Compound	Symmetry	Case	Theory	Remark	Result
MoI$_{4}$ adsorbed on Si-terminated t-MoSi$_{2}$(112)	-	-	r2SCAN+rVV10//rev-vdW-DF2	the same calculation in rev-vdW-DF2 missed its lab check on binding energies; some starts fell apart, so it may be short-lived	harmonic ΔG$_{ads}$ at 200 °C, 10 Pa -2.02 eV; harmonic ΔG$_{ads}$ at 300 °C, 10 Pa -1.73 eV; harmonic ΔG$_{ads}$ at 400 °C, 10 Pa -1.44 eV
polar orthorhombic (Pca21) Hf0.5Zr0.5O2 with Lu on 3.12% of the cation sites and Ta on 3.12% of the cation sites	-	stress-free, one quasi-random Hf15Zr15LuTaO64 cell, uniform polarization reversal through the tetragonal structure	r2SCAN+rVV10	-	mean anion displacement relative to the cations 0.573 Å; effective anion charge averaged over the switching path -1.96 e
Ru(0001) (clean surface)	-	(benzene)(1,3-cyclohexadiene)ruthenium adsorbed on a full inhibitor layer of acetic acid (bound by AcOH → C2H3O2* + ½ H2; 7.6 per nm²), less one molecule per cell,, cell footprint 1.57 nm²	optB88-vdW//r2SCAN+rVV10	not checked against measurements	adsorption energy for molecular (undissociated) adsorption, negative if favorable -0.67 eV
amorphous oxide of In and Ga in the atomic ratio 1:2	-	In atom (neighbours O at 2.10, 2.11, 2.12, 2.18 and 2.29 Å; nearest metal Ga at 3.22 Å; 3.1 Å from the defect) at an O vacancy (charge +1; the missing O was bonded to 1 In and 2 Ga; nearest metals In at 2.1 Å, Ga at 2.3 Å, Ga at 2.4 Å, In at 3.1 Å and Ga at 3.5 Å)	HSE06 on r2SCAN geometries	a learned potential made the glass; this form is never the stable one in HSE06	s-orbital spin population in the atom's PAW sphere 0.005 electrons; p-orbital spin population in the atom's PAW sphere 0.001 electrons; l = 2 spin population in the atom's PAW augmentation sphere 0.001 electrons
gas-phase dissociative ionization e⁻ + Mo(NtBu)Br → Mo(NtBu) + Br⁺ + 2 e⁻	-	-	B2GP-PLYP-D3(BJ)//ωB97X-D3(BJ)	not checked against measurements; a ground state's spin is unsure; spin-contaminated	E$_{th}$ (thermochemical, 0 K) 16.15 eV
thermal ALD of Al3Sc on Al/Sc-terminated Al3Sc(111) from Sc(MeCp)3, then AlI3, then H2	-	doses: 10 Pa for 2 s then 100 Pa for 10 s then 100 Pa for 10 s, with 5 s purges	a mean-field microkinetic model on rev-vdW-DF2 (worse than guessing on published processes)	this model missed its lab check; growth from the precursor alone may be false; the precursor already loosens a ligand as it lands; the model has no sink for the precursor's carbon, so any that stays limits growth; etching, with solid C favoured; that may be false, as this functional puts deposition too far uphill; the outcome rests on a by-product's vapour pressure, which is very unsure	net GPC (Al, 300 °C) -4.0 atoms/nm²; net GPC (Sc, 300 °C) -1.3 atoms/nm²
W(110) (clean surface)	-	reaction Mo(MeCp)(CO)2(NO) → O* + C8H7MoNO2* (Mo(MeCp)(CO)2(NO) = dicarbonyl(methylcyclopentadienyl)(nitrosyl)molybdenum) at a full inhibitor layer of butanethiol (bound by BuSH → C4H9* + S* + ½ H2; 2.7 per nm²), cell footprint 1.48 nm²	r2SCAN+rVV10	not checked against measurements; the inhibitors move aside, over an unknown barrier	reaction energy with the products still adsorbed, referenced to the separated reactants -4.72 eV
amorphous HfO2 with 6.7 OH per nm², after adsorbing 0.8 HCl per nm²	-	1.20 nm² cell	r2SCAN+rVV10	a rebuilt layer, which a real surface needn't reach; from a provisional projection; one patch of a glass that a learned potential made	average Hf-O back-bond ICOHP before surface modification (bonds that stay intact, surface Hf that receives 1 added Cl) -4.87 eV; final-state average ICOHP of the unbroken back bonds to O of surface Hf atoms having 1 added Cl neighbours -4.28 eV
clean (001) surface of silicon with 2×1 periodicity	-	reaction Si3H8(g) → SiH(SiH3)2* + H* (dissociative adsorption) at neighbouring atoms of two dimers in one row (bare Ge and bare Ge), cell cross-section 2.36 nm² parallel to the surface	rev-vdW-DF2//r2SCAN+rVV10	r2SCAN+rVV10 missed its lab check on barriers; a state with two lone dangling bonds may have a lower, spin-polarized form	transition-state energy relative to the adsorbed state 0.52 eV; energy of the transition state above the separated reactants -0.15 eV; ΔE‡_rev 1.31 eV; overall energy barrier (largest rise from any state to a later one) 0.52 eV
(131) twin boundary in C54 TiSi$_{2}$ decorated with O interstitials	-	1.37 solute atoms per nm², with a the shortest axis and c the longest	LAK + Landauer transport	the same calculation in r2SCAN missed its lab check on pure metals' clean boundaries; may not be converged	ΔRA relative to the clean boundary -0.14 fΩ m²; areal resistance 1.77 fΩ m²; mean electron reflection probability 52.6 %; conductance per area from the Landauer formula 0.2977 ×10¹⁵ S/m²
gallium nitride	-	interstitial oxygen, charge state -2, free-carrier scattering neglected, defect concentration 1 × 10²⁰ cm⁻³, T = 300 K, RTA	PBEsol (partly with r2SCAN force constants) + T-matrix and Boltzmann transport	the same calculation in r2SCAN missed its lab check on dopants that give free carriers; the defect's scattering is probably a little low	upper cutoff frequency for 50% of the cumulative phonon thermal conductivity 2.0 THz; mean free path below which phonons carry 50% of the heat 750 nm
gaseous BMeF2	-	name: difluoro(methyl)borane	binary-encounter-Bethe (BEB) theory on Hartree-Fock orbitals with an ωB97M-V threshold	not checked against measurements	peak total electron-impact ionisation cross-section 5.98 Å²; electron energy at the ionization cross section maximum 99 eV
amorphous mixed oxide of indium, gallium and zinc in the atomic proportions 2:2:1	-	O atom (bonded to 2 In and 1 Ga; 3.64 Å from the defect) at interstitial H (charge -1; as a hydroxyl; nearest metals In at 2.6 Å, In at 2.8 Å, In at 2.9 Å, Ga at 3.0 Å and In at 3.1 Å)	r2SCAN	not checked against measurements; a learned potential made the glass; the structure isn't a minimum in HSE06; metals trap two of the electrons, and in HSE06 such forms are almost never as stable as charge +1; includes a lasting rearrangement of the glass; without the cell's charged background, about 0.2 eV higher per unit of positive charge; with the core hole its sign may differ	initial-state contribution to the O 1s binding energy shift from the average over O atoms in the defect-free film -0.11 eV; O 1s binding energy shift in the initial-state approximation, relative to the same atom without the defect 0.15 eV
ZnEt2 adsorbed on amorphous SiO2 with 2.1 OSiMe3 and 2.1 OH per nm²	-	coverage 0.69 per nm², intact	ωB97M-V//r2SCAN+rVV10	not checked against measurements; one small patch, and a learned potential made the glass; the surface is metastable, as it has a lower form	adsorption energy (negative if bound) -0.90 eV
reaction [Co(H$_{2}$O)$_{6}$]²⁺ + C$_{3}$H$_{5}$NO$_{2}$S²⁻ ⇌ [Co(C$_{3}$H$_{5}$NO$_{2}$S)(H$_{2}$O)$_{3}$] + 3 H$_{2}$O in aqueous solution	-	ligand, in any protonation state: L-cysteinate	ωB97M-V/SMD//B3LYP-D4 with no outer waters	this method missed its lab check; the method's mean absolute error on like measurements is 8.1 log units	log K for binding at 25 °C 26.4; standard reaction Gibbs energy at 25 °C -150.5 kJ mol⁻¹
tetragonal (P42/nmc) Hf$_{0.5}$Zr$_{0.5}$O$_{2}$:Y with Y at a cation-site fraction of 12.5% and compensating V_O at an O-site fraction of 3.12%	-	no applied stress, one SQS realization with cell contents Hf$_{14}$Zr$_{14}$Y$_{4}$O$_{62}$	PBEsol	not checked against measurements; the tetragonal cell is distorted, and is tetragonal only on average	mean optical dielectric constant 5.21
bare TiN(100)	-	reaction Ru(dmbd)(CO)3 → Ru(CO)3* + dmbd* (Ru(dmbd)(CO)3 = tricarbonyl(2,3-dimethylbutadiene)ruthenium) at a full inhibitor layer of butylphosphonic acid (bound by BuPO3H2 → PC4H10O3* + ½ H2; 5.6 per nm²), 1.78 nm² cell	r2SCAN+rVV10	not checked against measurements; a structure isn't fully relaxed; a surface atom is drawn up, over an unknown barrier; from a constrained structure, not a true saddle; its electronic state is in doubt; the inhibitors move aside, over an unknown barrier	saddle-point energy relative to the isolated reactants 9.11 eV; ΔE‡ (from the adsorbed state) 9.55 eV; change in transition-state energy on inhibition, inhibited minus uninhibited, most favourable site on each surface 10.17 eV
gas-phase dissociation Ru(allyl)Br(CO)⁺ → Ru(allyl)Br⁺ + CO	-	-	ωB97M-V//ωB97X-D3(BJ)	not checked against measurements; a ground state's spin is unsure	E$_{diss}$ at 0 K 1.55 eV
Hf$_{2}$CuSb$_{3}$	P$\bar{4}$m2, #115	r2SCAN-relaxed structure	PBEsol + Boltzmann transport with a constant mean free path	not checked against measurements	transverse orbital magnetoresistance ratio averaged over three axes for field times mean free path of 100 T nm 1.4 %; transverse orbital magnetoresistance ratio averaged over three axes for field times mean free path of 1000 T nm 47 %; orbital magnetoresistance with field parallel to current (average of three axes, B times mean free path = 100 T nm) 0.53 %; orbital magnetoresistance with field parallel to current (average of three axes, B times mean free path = 1000 T nm) 7.6 %
HfF$_{4}$ (100) surface	-	reaction Hf(hfac)2* + 2 F* → Hf vacancy + HfF2(hfac)2(g) at a top Hf atom (originally bonded to 6 F), simulation cell with a 1.52 nm² cross-section parallel to the surface	RPBE//r2SCAN+rVV10	not checked against measurements; a state may be metastable; crowded by its periodic images	E$_{des}$ of the etch product -0.87 eV
Rh(acac)(cod)/Zn(C$_{2}$H$_{5}$)$_{2}$ thermal ALD process for Rh on Rh(111)	-	doses: 10 Pa for 2 s then 100 Pa for 10 s, with 5 s purges, acac: acetylacetonate, cod: 1,5-cyclooctadiene	a mean-field microkinetic model on RPBE//rev-vdW-DF2 (worse than guessing on published processes)	this model missed its lab check; the model has no sink for the precursor's carbon, so any that stays limits growth; no growth of Rh, with solid C favoured; that may be false, as this functional puts deposition too far uphill	net GPC (Rh, 100 °C) 0.00 atoms/nm²; net GPC (Rh, 200 °C) 0.00 atoms/nm²; net GPC (Rh, 300 °C) 0.00 atoms/nm²; net GPC (Rh, 400 °C) 0.00 atoms/nm²
threefold-coordinated C atom (Si_3≡C•) near the interface of SiO$_{2}$ on polar 4H-SiC faces	-	0.8 Å into the 4H-SiC from interface 2, the C face, (000-1), of 4H-SiC against SiO2, total charge 0, reaction: C-H + H′2 → C-H′ + HH′	r2SCAN + harmonic transition-state theory	one path at one site in one model; only H's modes are counted; no tunnelling; the same calculation in HSE06 missed its lab check	deuterium kinetic isotope effect (k$_{H}$/k$_{D}$) on the forward rate constant at 125 °C 2.2; deuterium kinetic isotope effect (k$_{H}$/k$_{D}$) on the forward rate constant at 400 °C 2.0; k$_{r}$,H/k$_{r}$,D at 125 °C 2.2; k$_{r}$,H/k$_{r}$,D at 400 °C 2.0
gaseous AuMe(NH3)	-	name: ammine(methyl)gold	ωB97M-V without VV10//ωB97X-D3(BJ)	not checked against measurements	average static electronic dipole polarizability 9.30 Å³
antiparallel bilayer of GaS on H-MoTe2 in AbA BaaB stacking	-	atomic planes listed from the bottom, A/B/C for anions, layers strained to share one in-plane unit cell	rev-vdW-DF2	not checked against measurements	potential step (top vacuum minus bottom vacuum) 1.9 mV; wavenumber of the rigid-layer shear mode 15.6 cm^-1; interlayer breathing frequency ω$_{LB}$ in the rigid-layer model 28.3 cm^-1
polar orthorhombic (Pca21) Hf0.5Zr0.5O2 with Ti on 6.25% of the cation sites	-	(001) film at -3% biaxial strain, one quasi-random Hf15Zr15Ti2O64 cell, uniform polarization reversal through the tetragonal structure	r2SCAN+rVV10	this method missed its lab check; real films switch at far lower fields	E$_{c}$ (intrinsic, max. path slope, forward) 17.0 MV/cm; intrinsic coercive field from the maximum slope of the switching path, backward 17.0 MV/cm
zinc-blende ZnS(110), with one H2S for each top Zn, a third of them split into SH and H	-	band of the S-H stretch of SH2 bonded to Zn (the 4th highest in wavenumber of 6 such; one mode per cell), 1.2 nm² cell	r2SCAN+rVV10	not checked against measurements	integrated IR absorption intensity per cell, polarised along the surface normal 0.0 km/mol
β-Si$_{3}$N$_{4}$(0001) with 6.0 NH$_{2}$/nm² and 6.0 NH/nm²	-	band of the twist of NH2 bonded to two Si (mixed with the Mo-N stretch of N bonded to Mo and Si; the higher in wavenumber of 2 such; one mode per cell) at the reacting site after the step N-MoF5* + N2H4 → N-MoF4(NHNH2)* + HF (earlier: MoF6 binds at N-H and loses F as HF; one surface proton had also moved), cell covering 1.5 square nanometres	rev-vdW-DF2	not checked against measurements; the product may have lower forms	integrated IR absorption intensity per cell, polarised along the surface normal 18 km/mol
gas-phase dissociative electron attachment e⁻ + butyrolactone → C4H5O2⁻ (SMILES O=C1[CH]CCO1) + H	-	parent molecule: γ-butyrolactone	CCSD(T)//ωB97X-D3(BJ)	not checked against measurements	E$_{th}$ (thermochemical, 0 K) 2.37 eV
aqueous-phase [Ge(OH)$_{3}$]−	-	trigonal-pyramidal coordination, total spin 0	ωB97M-V/SMD//B3LYP-D4 with no outer waters	-	IAO partial charge of Ge 0.75 e; mean partial charge per coordinated hydroxide in the intrinsic atomic orbital basis -0.58 e; most positive H atomic charge (IAO) 0.376 e
adsorbate-free Au(111) surface	-	ordered monolayer of the thiol C8H18S (R-SH → RS* + ½ H2, R = octyl), 4.58 molecules per square nanometre, with 1 in the computational cell	rev-vdW-DF2	this kind of calculation missed its lab check; without the metal adatoms that real thiolates bind; without the herringbone reconstruction	monolayer height, measured from the uncoated surface's highest atom to the molecules' highest atom with H omitted 10.4 Å
wurtzite beryllium oxide	-	complex formed by interstitial hydrogen and a beryllium monovacancy, most favourable atomic arrangement for each defect charge	r2SCAN	not checked against measurements	lowest principal value of the force dipole tensor at defect charge q = +1, Fermi level at the top of the valence band (positive when it dilates the crystal) 0.5 eV; intermediate principal component of the defect elastic dipole in charge state +1, Fermi energy at the valence-band maximum, positive for a defect that expands the host 3.5 eV; maximum eigenvalue of the elastic dipole tensor P$_{ij}$ for q = +1 and E$_{F}$ = E$_{VBM}$ (positive = expansive) 8.3 eV
V_O–2H complex near the a-SiO$_{2}$/a-InGaZnO$_{4}$ interface in model 2	-	d$_{int}$ = 3.2 Å (in a-InGaZnO$_{4}$, from interface #1)	r2SCAN	one site in one model; a nearby site is lower; a lower state of another sort isn't counted; a lower structure may be missing; the passivant doesn't stay bonded at the defect; the defect moves or rebonds away from this site; an unsure charge correction; its depth differs with its charge; not checked against measurements	passivation energy with respect to molecular H$_{2}$ for E$_{F}$ at midgap of amorphous InGaZnO$_{4}$ (exothermic < 0) -3.81 eV